Calculated properties

Calculations on a fluorine dopant on an oxygen site (F_O) in α-Al2O3 (R-3c) (charge -1, C1 symmetry, atom: the defect's F, with 2 Al as neighbours) with RPBE at r2SCAN's lattice yield a single-atom (Einstein) wavenumber (stiffest axis, with all other atoms held) of 520 cm-1. With DFT (PBEsol), we obtain for the band of the bend of OH bonded to Hf and Si (one mode per cell) at the reacting site before the step O-HfI3* + H → O-HfI2* + HI (earlier: HfI4 binds at O-H and loses I as HI) on α-cristobalite SiO2(101) with 4.9 single silanols per nm² (1.6 nm² cell) (remark: such values missed their lab check in r2SCAN+rVV10) a harmonic wavenumber of 1176 cm-1. Calculations on a defect pair of an aluminum dopant on a silicon site and a fluorine dopant on an oxygen site (Al_Si–F_O) in sinoite (Si2N2O) (charge 0, atom: Al with 3 N at 1.79 to 1.80 Å and 1 F at 1.83 Å, part of the defect) with HSE06 ΔSCF on r2SCAN geometries (remark: such values missed their lab check, which had only other elements) yield a core-level Al 2p binding-energy shift (relative to Al on Si's site at charge -1) of 1.63 eV. With LDA on r2SCAN+rVV10 geometries, we obtain for a ferroelectric Pca2_1 ZrO2(111) film sandwiched between Ru(0001) electrodes under short-circuit conditions (6 cation planes thick, hcp Ru strained to fit the film, abrupt single-domain model, polarization counted from cubic fluorite, with 1/2 O removed and 1/2 F added for each outermost cation at its top interface, polarized toward the top interface) (remark: the same calculation in HSE06 missed its lab check) an electron barrier (interface that the polarization points away from) of 1.30 eV, an electron barrier (interface that the polarization points toward) of 1.42 eV, a hole barrier (interface that the polarization points away from) of 2.45 eV and a hole barrier (interface that the polarization points toward) of 2.33 eV. Calculations on the reaction Si-N + HBr → Si-Br + H-N of one molecule with one Si-N bond in amorphous Hf2Si2O5N2 network (at one 1.75 Å bond picked for a low transition state and as typical, with the attacked Si bonded to 2 O and 2 N, and the leaving N to 3 Si at angles of 110° and 120° to the bond) with r2SCAN on r2SCAN+rVV10 geometries (remark: barely checked against measurements; a learned potential made the glass; other bonds change too; probably about 0.2 eV too low, to judge by coupled cluster on molecules; the search is unsure in glasses with a metal; the attacked bond doesn't fully break; a higher saddle may lie on the way) yield a transition-state energy (relative to the free gas and the empty glass) of 2.22 eV. With LAK on r2SCAN geometries, we obtain for cubic SrTiO3 (Pm-3m) doped with Nb on 12.5% of the Ti sites (2.1×10²¹ cm⁻³) (neutral dopants arranged periodically, fixed undoped r2SCAN cell, without spin-orbit interaction) (remark: the same calculation in HSE06 missed its lab check; forms that distort the whole host were lower) an optical effective mass (undoped host with as many electrons in rigid bands) of 0.818 m_e and a unscreened plasma energy (undoped host with as many electrons in rigid bands) of 1.88 eV. Calculations on the band of the bend of CH bonded to two C and Ru (mixed with the skeletal bend at CH bonded to two C and Ru; the 6th highest in wavenumber of 7 such; 11 modes per cell) at the reacting site after the step RuCp2 → C10H9Ru* + H* (RuCp2 dissociates at a C-H bond of a ring) on Ir(111), with a quarter layer of O in fcc hollows (2×2) (1.0 nm² cell) with r2SCAN+rVV10 (remark: such values missed their lab check in r2SCAN+rVV10; the product may have lower forms) yield a harmonic wavenumber of the band's lowest mode of 819 cm-1 and a harmonic wavenumber of the band's highest mode of 917 cm-1. Calculations on a C atom (in C5H12AlO; bonded to H, O and 2 C) of reacted AlMe2(OiPr) (split into C5H12AlO (on Ta) and H (on Ta)) on bare (110)-oriented tantalum surface (0.81 nm⁻² coverage) with r2SCAN on r2SCAN+rVV10 geometries (remark: other products may be lower) yield a Bader charge of C (ground state) of 0.44 e, a Bader charge of C (with the core hole, counting its charge) of -0.64 e and an adsorbate's gain of Bader electrons with the core hole (which overstates the charge transfer) of 0.61. With binary-encounter-Bethe (BEB) theory on G0W0 levels//ωB97X-D3(BJ), we obtain for gaseous MoFCl2 (name: dichlorofluoromolybdenum) (remark: not checked against measurements) a total electron-impact ionization cross section at 10 eV of 0.0459 Å², a total electron-impact ionization cross section at 12 eV of 0.368 Å², a total electron-impact ionization cross section at 15 eV of 1.79 Å², a total electron-impact ionization cross section at 20 eV of 4.80 Å², a total electron-impact ionization cross section at 30 eV of 8.77 Å² and a total electron-impact ionization cross section at 50 eV of 11.9 Å². With r2SCAN+rVV10, we obtain for a t-ZrO2 (101) slab in vacuum (P42/nmc, 6 cation layers) (planes indexed in a 3.6 Å × 3.6 Å × 5.2 Å cell, no surface passivation, 2 substitutional Ga (Zr site, top cation layer) and 1 vacant O site per 45 Å² cell) (remark: not checked against measurements) a mean change on doping in the bond vectors of cation layer 1 (counted from the face near the dopants) of 0.74 Å, a mean change on doping in the bond vectors of cation layer 2 (counted from the face near the dopants) of 0.25 Å, a mean change on doping in the bond vectors of cation layer 3 (counted from the face near the dopants) of 0.07 Å, a mean change on doping in the bond vectors of cation layer 4 (counted from the face near the dopants) of 0.02 Å, a mean change on doping in the bond vectors of cation layer 5 (counted from the face near the dopants) of 0.01 Å and a mean change on doping in the bond vectors of cation layer 6 (counted from the face near the dopants) of 0.03 Å. With HISS, we obtain for a vanadium dopant on a gallium site in zincblende GaP (net magnetization 2 μB (q = 0), 3 μB (q = -1)) (remark: such barriers missed their lab check, and real ones can be far lower) a Marcus capture barrier (electron capture at charge 0) of 0.57 eV and a Marcus capture barrier (hole capture at charge -1) of 2.40 eV. Calculations on a molybdenum dopant on a zirconium site (Mo_Zr) in monoclinic ZrO2 (P21/c) (charge +1, spin 1/2, about C1 symmetry, nucleus: O with 1 Mo at 2.03 Å and 3 Zr at 2.20 to 2.33 Å, 2.03 Å from the atom with the most spin) with HSE06 hybrid DFT yield an isotropic ¹⁷O hyperfine coupling a of 1.04 MHz, an axial ¹⁷O hyperfine coupling b (A∥ = a + 2b) of -3.83 MHz, a quadrupole coupling eQVzz/h of ¹⁷O of -2.71 MHz, a field-gradient asymmetry η of 0.76, a net spin on the atom (in its Voronoi cell) of 0.018 electrons and a net p spin on the atom (in its PAW sphere) of 0.002 electrons. Calculations on the reaction Cu(CH3C(O)CHC(CH2)O)(P(CH3)3)* → Cu(P(CH3)3)* + CH3C(O)CHC(CH2)O* on Al/Cu-terminated θ-CuAl2(101) with r2SCAN+rVV10//rev-vdW-DF2 (remark: this method puts whole depositions too far uphill) yield a reaction energy (each species adsorbed separately) of -0.97 eV. Calculations on a defect pair of a scandium dopant on a gallium site and a zinc dopant on a gallium site (Sc_Ga–Zn_Ga) in wurtzite GaN (P63mc) (charge 0, spin 1/2, about Cs symmetry, nucleus: Ga with 4 N at 1.91 to 1.95 Å, 3.82 Å from the atom with the most spin, mean of 2 alike) with DD-PBE0 on HSE06 geometries yield a quadrupole coupling eQVzz/h of ⁶⁹Ga of -6.50 MHz and a net spin on the atom (in its Voronoi cell) of -0.001 electrons. Calculations on a carbon dopant on an oxygen site (C_O) in hexagonal La2O3 (spin-polarized, total moment 1 μB at charge state +3 and 2 μB at charge state +2, not the lowest-energy structure but a metastable one at charge state +2) with DD-r2SCAN (remark: one charge is never the lowest (negative U); such values missed their lab check) yield a vertical emission energy if radiative (electron capture at charge +3) of 0.38 eV and a vertical photoionization energy (electron release from charge +2) of 2.75 eV. With transition-state theory on RPBE with r2SCAN+rVV10's prefactor, we obtain for a Bi adatom on Ag(100) (remark: the same calculation in r2SCAN+rVV10 missed its lab check on barriers; the prefactor is assumed, and may be tenfold off) a rate per path of exchange with a surface atom (25 °C) of 260 s⁻¹, a rate per path of exchange with a surface atom (100 °C) of 24000 s⁻¹, a rate per path of exchange with a surface atom (250 °C) of 4.3e+06 s⁻¹ and a rate per path of exchange with a surface atom (400 °C) of 7.5e+07 s⁻¹.